{"compound": "Ra2BiCmO6", "space_group": "C2/m, No. 12", "method": "r2SCAN", "EFG Vzz (Ra) [×10²¹ V/m²]": -3.24, "EFG asymmetry parameter η at the Ra site": 0.65, "EFG Vzz (Bi) [×10²¹ V/m²]": 0.34, "EFG asymmetry parameter η at the Bi site": 0.61, "size of the Bi NMR quadrupolar coupling CQ [MHz]": 3.45, "highest Bi NQR frequency [MHz]": 0.557}
{"compound": "Ti5VGa3", "space_group": "P63/mcm, No. 193", "method": "r2SCAN", "DOS(EF) [per eV per atom]": 0.66}
{"compound": "MgTi4O8", "space_group": "F-43m, No. 216", "method": "r2SCAN+U", "average Bader volume per Mg atom [Å³]": 5.5, "average Bader volume per Ti atom [Å³]": 7.4, "average Bader volume per O atom [Å³]": 14.7}
{"compound": "Mg2ScTaO6", "space_group": "R3, No. 146", "method": "r2SCAN", "minimum tantalum–oxygen bond distance d_min [Å]": 1.93, "minimum magnesium–oxygen bond distance d_min [Å]": 2.02, "minimum scandium–oxygen bond distance d_min [Å]": 2.03}
{"compound": "Hf8Pd3Zn", "space_group": "P4/mmm", "method": "r2SCAN", "spectral extent of optical hyperbolicity [eV]": 0.00, "⟨ε2^inter⟩ (800–2500 nm)": 30}
{"compound": "K2Zr3OF12", "space_group": "R-3m, No. 166", "method": "r2SCAN with spin–orbit coupling", "energy separation of the spin-split valence bands [meV]": 0.00, "valence-band spin-splitting constant [eV Å]": 0.00, "CB spin splitting [meV]": 0.00, "conduction-band spin-splitting coefficient α [eV Å]": 0.00}
{"compound": "Co2As2O7", "space_group": "Cm", "method": "r2SCAN+U", "effective electron mass at 14° to the [10−1] direction [m_0]": 0.36, "electron mass parallel to the b-axis [m_0]": 0.41, "effective electron mass at 4° to the [101] direction [m_0]": 0.42}
{"compound": "Sc5Pd6In", "space_group": "Immm, No. 71", "method": "r2SCAN", "average Bader volume per Sc atom [Å³]": 10.7, "average Bader volume per Pd atom [Å³]": 23.4, "average Bader volume per In atom [Å³]": 19.4}